{"formula": "SiN:H (Si-rich, amorphous, H content 13 at.%, model Si52N56H16)", "case": "reaction Si-Si + H2 → Si-H + H-Si of one molecule with one Si-Si bond, mean value for 3 representative bonds", "xc": "r2SCAN on r2SCAN+rVV10 geometries", "remark": "barely checked against measurements; the glass is a bond-switching model; probably about 0.2 eV too low, to judge by coupled cluster on molecules; at some sites a higher saddle may lie on the way", "transition-state energy (relative to the free gas and the empty glass) [eV]": 2.52, "activation barrier (from the molecule's lowest state beside the bond) [eV]": 1.91}
{"formula": "loss of one Cl atom from adsorbed SiH2Cl2 to the Co/Si-terminated CoSi2(110) surface, leaving SiH2Cl* and Cl*", "xc": "RPBE//rev-vdW-DF2", "remark": "it probably has a faster way to split", "energy of the transition state relative to the gas-phase reactant [eV]": 0.90}
{"formula": "a-Si3N4 (4.3 F nm⁻², 4.3 NH nm⁻²)", "case": "etch step (*N)3SiF + CH3F(g) → (*N)2SiF2 + *N(CH3) (CH3F breaking the Si-N back bond), Si site with initial bond lengths Si-F 1.58 Å and Si-N 1.73, 1.77, 1.80 Å, breaking the 1.80 Å bond, 1.16 nm² cell", "xc": "r2SCAN+rVV10", "remark": "its edge-sharing tetrahedra may be unusually reactive; one patch of a glass that a learned potential made; one site of one small amorphous model; the surface is metastable, as it has a lower form", "zero-point correction to the reaction energy (from the separated reactants to the product) [eV]": 0.12}
{"formula": "(11-22) symmetric tilt boundary of hcp ruthenium with tilt axis [1-100]", "case": "uniaxially strained along the GB normal at 0 K with no lateral relaxation, 44-site bicrystal, minimum width 4.7 Å, GB spacing 13 Å", "xc": "GGA-PBEsol", "remark": "not checked against measurements", "change in the ideal tensile strength from the perfect crystal's (that being pulled the same way in its smallest cell) [%]": -20.4}
{"formula": "beta-silicon carbide", "case": "vacancy–C defect pair (V(Si)–C(Si)), 3C polytype, charge -1, spin 3/2, about Cs symmetry, nucleus: C with 4 C at 1.57 to 1.67 Å, part of the defect, 1.57 Å from the atom with the most spin", "xc": "r2SCAN on HSE06 geometries", "remark": "in a test radical the isotropic part was over 25% off the all-electron value", "isotropic ¹³C hyperfine coupling a [MHz]": -8.03, "axial ¹³C hyperfine coupling b (A∥ = a + 2b) [MHz]": 0.36}
{"formula": "cubic BN (boron nitride)", "sg": "F-43m, #216", "case": "vacancy–S defect pair (V(N)–S(N)), charge +1, spin 1/2, about Cs symmetry, nucleus: N with 4 B at 1.54 to 1.56 Å, 3.15 Å from the atom with the most spin, mean of 2 alike", "xc": "HSE", "remark": "a lower, rearranged state exists", "isotropic ¹⁴N hyperfine coupling a [MHz]": 9.90, "axial ¹⁴N hyperfine coupling b (A∥ = a + 2b) [MHz]": 1.20, "quadrupole coupling eQVzz/h of ¹⁴N [MHz]": -0.22, "field-gradient asymmetry η": 0.55, "net spin on the atom (in its Voronoi cell) [electrons]": 0.020, "net s spin on the atom (in its PAW sphere) [electrons]": 0.003}
{"formula": "hydroxylated anatase TiO2(001), with 4.7 terminal OH per nm²", "case": "reaction O-H* + SiH(NMe2)3 → O-SiH(NMe2)2* + HNMe2 (first ligand exchange), 1.28 nm² cell", "xc": "RPBE//r2SCAN+rVV10", "remark": "not checked against measurements", "reaction energy (from the separated reactants to the separated products) [eV]": -0.51, "reaction energy (from the separated reactants to the separated products, at the best site found) [eV]": -0.55, "reaction energy (from the separated reactants to the adsorbed products, before desorption) [eV]": 0.20, "desorption energy of the gaseous product [eV]": -0.70}
{"formula": "bare α-Al2O3(0001)", "case": "etch step *AlBr + *O + HBr(g) → *AlBr-Br + *O-H (HBr splitting its H-Br bond; once the site has reacted with 1 HBr), 1.37 nm² cell", "xc": "HSE06-D3(BJ)//r2SCAN+rVV10", "remark": "not checked against measurements", "adsorption energy before reaction (negative if bound) [eV]": -1.03}
{"formula": "layered h-Al0.67Sc0.33N (constrained flat) doped with 8.33 cat.% Ti and with C on 8.33% of the anion sites", "case": "cell and ions relaxed to zero stress, single Al28Sc16Ti4C4N44 SQS cell", "xc": "r2SCAN+rVV10", "effective coordination number of N": 4.5, "mean bond length of N [Å]": 2.023, "effective coordination number of C": 4.7, "mean bond length of C [Å]": 2.062}
{"formula": "PH3 adsorbed on Co(0001) precovered with 1 ML H in fcc hollows", "case": "intact molecule, surface coverage 1.19 nm^-2", "xc": "vdW-DF2", "remark": "not checked against measurements", "adsorption energy (negative if bound) [eV]": 0.01}
{"formula": "bare AlN(10-10)", "case": "ordered monolayer of the sulfonic acid C10H5F17O3S (R-SO3H → RSO3* + H*, R = 1H,1H,2H,2H-perfluorodecyl, H* on a surface anion), 2.59 molecules per nm², 2 per cell", "xc": "rev-vdW-DF2", "remark": "this kind of calculation missed its lab check; such changes were mostly too negative", "change in work function on coating (the step in the vacuum level, with no band bending) [eV]": 0.23}
{"formula": "SiH3CH3* dissociation into SiH2CH3* and H* on Si-terminated Mo3Si(110) with 5.9 preadsorbed I atoms per nm²", "case": "slab cell with a surface area of 1.35 nm²", "xc": "harmonic transition-state theory on RPBE//rev-vdW-DF2", "remark": "the layer rearranges into a higher form than its reference, and a lower one may exist; getting through the layer probably has a higher barrier", "log10 of the backward rate constant in s⁻¹ (300 °C, per site at unit coverages)": 11.4, "log10 of the reaction probability per collision from the gas (300 °C, if the layer doesn't block it)": -15.1}
{"formula": "reaction MoO2(acac)2* → MoO2(CH3C(O)CC(CH3)O)(acac)* + H* on Mo(110) precovered with 4.6 NH per nm²", "case": "1.75 nm² cell, acac: acetylacetonate", "xc": "harmonic transition-state theory on rev-vdW-DF2", "remark": "this method missed its lab check on clean surfaces' barriers; may be too fast, as any rise to the separated fragments isn't counted", "log10 of the forward rate constant in s⁻¹ (200 °C)": 8.1, "log10 of the forward rate constant in s⁻¹ (300 °C)": 9.0, "log10 of the forward rate constant in s⁻¹ (400 °C)": 9.6, "log10 of the reaction probability per collision from the gas (300 °C, if the layer doesn't block it)": 0.0}
{"formula": "bixbyite In2O3", "sg": "Ia-3", "case": "N on O's site next to interstitial H, net spin 1 μB at charge +1 and 0 μB at charge 0, in a metastable form at charge +1", "xc": "r2SCAN + one-dimensional multiphonon theory with HSE06 coupling", "remark": "one charge is never the lowest (negative U); the host also self-traps holes; from an extrapolated curve; such values missed their lab check badly, and real capture can be far faster", "direct multiphonon capture cross-section at 300 K (hole capture at charge 0) [cm²]": 9.9e-16}
{"formula": "ZrCl4 adsorbed on a bare GaSb(110) slab", "case": "intact molecule, surface coverage 0.63 nm^-2", "xc": "HSE06-D3//r2SCAN+rVV10", "remark": "the same calculation in r2SCAN+rVV10 missed its lab check", "adsorption energy (negative if bound) [eV]": -1.42}
{"formula": "GaP (gallium phosphide)", "case": "vacancy–S defect pair (V(Ga)–S(P)), charge -1, spin 1/2, about Cs symmetry, nucleus: Ga with 4 P at 2.37 to 2.41 Å, 2.37 Å from the atom with the most spin, mean of 2 alike", "xc": "PBEsol on HSE06 geometries", "remark": "the isotropic part lacks core polarization", "isotropic ⁶⁹Ga hyperfine coupling a [MHz]": 31.4, "axial ⁶⁹Ga hyperfine coupling b (A∥ = a + 2b) [MHz]": 7.25}
{"formula": "cubic TiN (titanium nitride)", "sg": "Fm-3m, #225", "case": "step kink (step edge ∥ [010]) on the (100) surface, unreconstructed, obtained from the kinked (13 -1 3) surface (d_kink = 6.3 Å, L_terrace = 9.1 Å), the kink variant short of 0.5 N atoms compared with bulk and terrace stoichiometry", "xc": "GGA-PBEsol", "remark": "not checked against measurements", "kink formation energy (chemical potentials midway between the pure elements' limits) [meV]": 748}
{"formula": "Re", "sg": "P63/mmc", "case": "free-standing 0.45 nm thick (0001) film, 2 atomic layers, 300 K, current along [11-20]", "xc": "r²SCAN", "remark": "not checked against measurements", "ballistic conductance per width (Fermi level shifted by -0.2 eV) [G₀/nm]": 7.12, "ballistic conductance per width (Fermi level shifted by -0.1 eV) [G₀/nm]": 7.04, "ballistic conductance per width (Fermi level shifted by +0.1 eV) [G₀/nm]": 8.69, "ballistic conductance per width (Fermi level shifted by +0.2 eV) [G₀/nm]": 7.90}
{"formula": "reaction of Si(OH)3-OH with water, assisted by NH3, that cleaves its Si-O bond in aqueous solution", "case": "1 M etchant, 3 more waters treated explicitly, associative channel", "xc": "ωB97M-V/C-PCM//B3LYP-D4", "remark": "this method missed its lab check", "Gibbs energy of the reactant complex relative to the separated reactants (25 °C) [kJ/mol]": 27.2, "Gibbs energy of the first transition state relative to the separated reactants (Si-O forms, 25 °C) [kJ/mol]": 60.3, "Gibbs energy of the first intermediate relative to the separated reactants (adduct, 25 °C) [kJ/mol]": 55.1, "Gibbs energy of the second intermediate relative to the separated reactants (adduct, 25 °C) [kJ/mol]": 47.8, "Gibbs energy of the third intermediate relative to the separated reactants (adduct, 25 °C) [kJ/mol]": 55.6, "Gibbs energy of the fourth transition state relative to the separated reactants (Si-O breaks, 25 °C) [kJ/mol]": 58.5}
{"formula": "cubic ordered Ga0.75Al0.25P", "sg": "P-43m, #215", "case": "La-for-Al substitution, ordered alloy, under the most favorable growth conditions for the defect, Δμ_La = -2.62 eV and Δμ_Al = -0.49 eV relative to the elemental phases", "xc": "r2SCAN with HSE06 band edges", "remark": "not converged with the cell's size; not checked against measurements", "formation energy with Fermi level at valence band top (charge +1) [eV]": 2.97, "formation energy with Fermi level at valence band top (charge 0) [eV]": 3.17, "formation energy with Fermi level in mid gap [eV]": 3.17}
{"formula": "SiO2 (amorphous, 1.4 free OH/nm²)", "case": "one impact of a neutral 25 eV O atom, incident along the normal, aimed at a point 0.1 Å from the highest Si atom, on a line that passes 1.28 Å from O at the top and 1.96 Å from H 0.1 Å above the top, slab at 0 K", "xc": "r²SCAN", "remark": "not checked against measurements; one trajectory, not a mean; a learned potential made the glass", "lasting energy change (of the relaxed slab and whatever left it, at rest, over the untouched slab and the free projectile) [eV]": 2.73}
{"formula": "HfSiO4", "sg": "I41/amd", "case": "Si on Hf's site next to Ti on Hf's site, charge -1, spin 1/2, about Cs symmetry, nucleus: Ti with 7 O at 1.97 to 2.21 Å, part of the defect and with the most spin", "xc": "DD-PBE0 on HSE06 geometries", "remark": "not checked against measurements", "quadrupole coupling eQVzz/h of ⁴⁷Ti [MHz]": 45.7}
{"formula": "stack of two identically oriented CdI2 monolayers in the AbC BcA arrangement", "case": "stacking order: bottom → top, anions: uppercase", "xc": "r2SCAN+rVV10", "remark": "not checked against measurements", "energy relative to AbC AbC stacking [meV per unit cell]": 1.57}
{"formula": "amorphous indium-zinc oxide (1:2 In:Zn)", "case": "O atom (neighbours Zn at 1.99 Å (which has 4 O), Zn at 2.07 Å (4 O), In at 2.10 Å (5 O), In at 2.11 Å (5 O)), defect-free, melt-quenched sample 6", "xc": "r2SCAN ΔSCF", "remark": "not checked against measurements; a learned potential made the glass", "core-level O 1s binding-energy shift (relative to its element's mean in the defect-free film) [eV]": 0.27}
{"formula": "Ir(CH2CHCH2)(CO)3(ads) → Ir(CH2CHCH)(CO)3(ads) + H(ads) on the Ir(111) surface", "xc": "r2SCAN+rVV10//rev-vdW-DF2", "remark": "the same calculation in rev-vdW-DF2 missed its lab check; the barrier may be far too high, as the path may not begin at the reactant's lowest pose; it probably has a faster way to split", "energy of the transition state relative to the gas-phase reactant [eV]": -3.98}
{"formula": "Cu(110) clean surface", "case": "reaction ZnEt2 → ZnEt* + Et* (dissociative adsorption), in-plane supercell area 1.08 nm²", "xc": "rev-vdW-DF2//r2SCAN+rVV10", "remark": "r2SCAN+rVV10 missed its lab check on barriers", "activation barrier (from the adsorbed state) [eV]": 0.13, "transition-state energy (relative to the separated reactants) [eV]": -1.25, "reverse barrier [eV]": 0.32}
{"formula": "ordered Hf0.5Zr0.5O2", "sg": "Pc, #7", "case": "vacancy–Ga defect pair (V(O)–Ga(Hf)), polar orthorhombic phase, Hf and Zr in alternate (001) planes, charge +2, spin 1/2, on the O site with 2 Hf and 1 Zr at a mean 2.11 Å, about C1 symmetry, nucleus: Zr with 7 O at 2.02 to 2.32 Å, 2.32 Å from the atom with the most spin", "xc": "HSE", "quadrupole coupling eQVzz/h of ⁹¹Zr [MHz]": -39.0, "field-gradient asymmetry η": 0.38, "net spin on the atom (in its Voronoi cell) [electrons]": -0.011, "net s spin on the atom (in its PAW sphere) [electrons]": -0.002, "net p spin on the atom (in its PAW sphere) [electrons]": -0.001, "net d spin on the atom (in its PAW sphere) [electrons]": -0.007}
{"formula": "Be-for-Ta substitution in amorphous Ta50Si20N30", "case": "mean of the per-site values", "xc": "RPBE on r2SCAN geometries", "remark": "not checked against measurements; a learned potential made the glass", "substitution energy (against bulk Be and bulk Ta) [eV]": 1.01}
{"formula": "InGaZnO4 (amorphous, low density, 4.75 g/cm³)", "case": "Ga atom (neighbours O at 1.81, 1.84 and 1.92 Å; H at 1.63 Å; nearest metal Zn at 2.95 Å; 1.63 Å from the defect) at an O vacancy with one H 4.1 Å away (charge +1; as H on metal; the missing O was bonded to 2 Ga and 1 Zn; the metals nearest to the vacant site are Zn at 2.0 Å, Ga at 2.5 Å, Ga at 3.3 Å, In at 3.6 Å and In at 3.7 Å)", "xc": "r2SCAN ΔSCF", "remark": "not checked against measurements; a learned potential made the glass; includes a lasting rearrangement of the glass; without the cell's charged background, about 0.2 eV higher per unit of positive charge", "core-level Ga 2p binding-energy shift (relative to its element's mean in the defect-free film) [eV]": 0.48}
{"formula": "amorphous In-Ga oxide (In:Ga = 1:2)", "case": "O atom (bonded to 1 In and 2 Ga; 3.98 Å from the defect) at an O vacancy with one H 3.4 Å away (charge +1; as H on metal; the missing O was bonded to 1 In and 3 Ga; the metals nearest to the vacant site are Ga at 1.8 Å, Ga at 2.0 Å, Ga at 2.2 Å, In at 2.7 Å and Ga at 3.3 Å)", "xc": "r²SCAN", "remark": "not checked against measurements; a learned potential made the glass; without the cell's charged background, about 0.2 eV higher per unit of positive charge; with the core hole its sign may differ", "initial-state O 1s binding-energy shift (relative to its element's mean in the defect-free film) [eV]": 0.42, "initial-state O 1s binding-energy shift (relative to the same atom without the defect) [eV]": 0.08}
{"formula": "GaN (10-10) face with all top gallium sites singly occupied by OH and all top nitrogen sites singly occupied by hydrogen", "case": "C atom (in C8H25HfN4; bonded to 3 H and N; one of 8 alike) of reacted Hf(NMe2)4 (split into C6H18HfN3 (on O) and C2H7N (with H from the slab, with no bond to the surface)), coverage = 1.01/nm2", "xc": "r2SCAN on r2SCAN+rVV10 geometries", "remark": "other products may be lower", "Bader charge of C (ground state) [e]": 0.38, "Bader charge of C (with the core hole, counting its charge) [e]": -0.74, "adsorbate's gain of Bader electrons with the core hole (which overstates the charge transfer)": 0.13, "range of the initial-state C 1s shifts over the like atoms (highest less lowest) [eV]": 0.88}
{"formula": "monoclinic zirconia", "case": "N in an interstitial position, total magnetic moment 0 μB for q = +5 and 1 μB for q = +4, metastable configuration at q = +5", "xc": "DD-r2SCAN", "remark": "one charge is never the lowest (negative U); an unsure charge correction; the host itself traps this carrier about as well", "transition level above valence band (+5/+4) [eV]": 0.63, "transition level below conduction band (+5/+4) [eV]": 5.38}